Simulation summary

According to LAK on r²SCAN geometries, an O atom (of a hydroxyl; neighbours In at 2.07 Å (which has 5 O), In at 2.14 Å (6 O); H at 0.976 Å; 0.98 Å from the defect) at interstitial H (charge +1; as a hydroxyl; nearest metals In at 2.6 Å, Ga at 2.6 Å, In at 2.8 Å, In at 3.1 Å and In at 3.1 Å) in amorphous In-Ga-Zn oxide (In:Ga:Zn = 3:2:1) (remark: such values missed their lab check; a learned potential made the glass; includes a lasting rearrangement of the glass; the sign means little, as η is near 1) has a ¹⁷O NMR quadrupolar coupling parameter C_Q of -6.16 MHz and an electric-field-gradient (EFG) asymmetry η of 0.88.

According to r2SCAN meta-GGA, an O atom (bonded to 3 In and 1 Zn; 3.33 Å from the defect) at interstitial H (charge +1; as a hydroxyl; nearest metals In at 2.6 Å, In at 2.7 Å, In at 2.7 Å, In at 2.8 Å and In at 3.0 Å) in indium zinc oxide (amorphous, 5 In per 1 Zn) (remark: such values missed their lab check; a learned potential made the glass) has a ¹⁷O NMR quadrupolar coupling parameter C_Q of 3.67 MHz and an electric-field-gradient (EFG) asymmetry η of 0.45.